DFT results

We ran rev-vdW-DF2 on a 5-layer stack of WS2 in AbA BcB CbC BcB AbA stacking (stacking listed bottom to top, anions in uppercase) (remark: not checked against measurements) and found that its spacing between the facing atomic planes of layers 1 and 2 (from the bottom) is 3.051 Å, its spacing between the facing atomic planes of layers 2 and 3 (from the bottom) is 3.055 Å, its spacing between the facing atomic planes of layers 3 and 4 (from the bottom) is 3.055 Å and its spacing between the facing atomic planes of layers 4 and 5 (from the bottom) is 3.051 Å. We ran rev-vdW-DF2 on monolayer MoSe₂ sandwiched between two WSe₂ monolayers in AbA BcB CbC registry (lettered from the bottom) (stacking notation starts at the bottom, capitals mark anions, common in-plane lattice imposed on the layers) (remark: not checked against measurements) and found that its spacing between the facing atomic planes of layers 1 and 2 (from the bottom) is 3.166 Å and its spacing between the facing atomic planes of layers 2 and 3 (from the bottom) is 3.169 Å. We ran optB86b-vdW on a 5-layer stack of BN in Ab Bc Cb Bc Cb stacking (sites lettered from the bottom, anions in capitals) (remark: not checked against measurements) and found that its spacing between the facing atomic planes of layers 1 and 2 (from the bottom) is 3.259 Å, its spacing between the facing atomic planes of layers 2 and 3 (from the bottom) is 3.263 Å, its spacing between the facing atomic planes of layers 3 and 4 (from the bottom) is 3.259 Å and its spacing between the facing atomic planes of layers 4 and 5 (from the bottom) is 3.270 Å. We ran LDA on a 5-layer stack of WSe2 in AbA BcB CaC BcB AbA stacking (stacking listed bottom to top, anions in uppercase) (remark: not checked against measurements) and found that its spacing between the facing atomic planes of layers 1 and 2 (from the bottom) is 3.078 Å, its spacing between the facing atomic planes of layers 2 and 3 (from the bottom) is 3.085 Å, its spacing between the facing atomic planes of layers 3 and 4 (from the bottom) is 3.085 Å and its spacing between the facing atomic planes of layers 4 and 5 (from the bottom) is 3.078 Å. We ran LDA on 3L-MoS₂ in the AbA-BcB-AbA configuration (stacking listed bottom to top, anions in uppercase) (remark: not checked against measurements) and found that its spacing between the facing atomic planes of layers 1 and 2 (from the bottom) is 2.890 Å and its spacing between the facing atomic planes of layers 2 and 3 (from the bottom) is 2.890 Å.